First-principles data

formula	system	method	remark	result
second transition state in the aqueous oxidation of the Si-H bond of SiH(SiH3)F-H (a cluster model of silicon) by HO2⁻	3 further explicit waters, etchant at 1 mol/L, multistep oxidation; at this point: H-O forms, Si-H breaks, O-O breaks and H transfer	ωB97M-V/SMD//B3LYP-D4	probably too high, as this functional overestimates saddles with a long O-O bond	Wiberg bond order between the central Si and the leaving H 0.52; central Si atomic charge (IAO) 1.05 e; intrinsic atomic orbital (IAO) charge of the departing hydrogen -0.14 e
single C adatom on clean NiSi(010) (Pnma setting with b as the shortest axis)	-	rev-vdW-DF2	the same calculation in r2SCAN+rVV10 missed its lab check on barriers; probably depends on the cell's size; the thin slab distorts; the surface is metastable, as it has a lower form	lowest hopping diffusion barrier 1.091 eV
a-Si2N2O (1.7 NH2 nm⁻², 3.4 OH nm⁻², 3.4 NH nm⁻²)	etch step (*O)Si(OH)3 + H2O(g) → *OH + Si(OH)4(g) (H2O breaking the last Si-O back bond, with a neighbouring group of the surface as the proton's relay; once the site has reacted with 2 H2O), at the Si that starts bonded to O at 1.62, O at 1.63, O at 1.63 and O at 1.68 Å, whose 1.68 Å bond breaks, 1.18 nm² cell	r²SCAN+rVV10	one patch of a glass that a learned potential made; one site of one small amorphous model; the surface is metastable, as it has a lower form	ΔZPE_ads (before reaction) 0.09 eV
SiH4 adsorbed on Si-terminated Mo3Si(110) precovered with 17.7 F per nm²	1.35 nm² cell	r²SCAN+rVV10//rev-vdW-DF2	the same calculation in rev-vdW-DF2 missed its lab check on clean surfaces; the surface itself rearranges; it may split as it lands	adsorbate binding energy (negative = attractive) -0.19 eV
fluorinated monoclinic HfO2(-111) surface with 18.3 F atoms per nm²	one impact of a neutral 50 eV Ar atom, incident along the normal, aimed at a point 0.1 Å from the highest Hf atom, on a line that passes 0.54 Å from F 1.8 Å above the top and 0.10 Å from Hf at the top, slab at 0 K	RPBE on r²SCAN geometries	not checked against measurements; one trajectory, not a mean	ΔE from the pre-impact slab and free projectile to the relaxed slab and everything that left it, at rest 7.28 eV
CaF2(111)	ligand transfer F* + SiHCl(CH3)2 → Cl* + SiHF(CH3)2, which hands Cl to a top Ca atom (originally bonded to 7 F), 1.52 nm² cell	HSE06-D3(BJ)//r²SCAN+rVV10	r2SCAN+rVV10 missed its lab check on barriers; a barrierless path may exist; a lower path may exist	intrinsic activation energy (relative to the adsorbed reactant) 0.56 eV; apparent activation barrier relative to the separated reactants 0.03 eV; reverse barrier from the adsorbed products 1.16 eV; overall barrier height with desorption, max(E_j − E_i) for state j after state i 0.56 eV
an adlayer of CH3O on Al-terminated D023-ZrAl3(110)	1.47 nm² cell	r²SCAN+rVV10//rev-vdW-DF2	not checked against measurements; the surface itself rearranges; may be far too high, as forms that rebuild the surface were set aside	coverage-dependent average formation energy per adsorbate, θ = 11.6 nm⁻², relative to CH4, H2O and H2 in the gas phase -0.05 eV; coverage-dependent average formation energy per adsorbate, θ = 12.9 nm⁻², relative to CH4, H2O and H2 in the gas phase 0.14 eV
a-Al2O3 with 7.2 OH/nm²	reaction O-H* + Si2Cl6 → O-Si(SiCl3)Cl2* + HCl (first ligand exchange; SiCl3 = trichlorosilyl), 1.11 nm² cell	ωB97M-V//r²SCAN+rVV10	r2SCAN+rVV10 missed its lab check on barriers; a higher saddle may lie on the way; one patch of a glass that a learned potential made; other bonds change too	activation barrier from the adsorbed state 0.27 eV; relative energy of the transition state (zero = separated reactants) -1.23 eV; reverse barrier from the adsorbed products 0.58 eV; overall kinetic barrier for reaction and desorption (largest cumulative climb between any state and a later one) 0.41 eV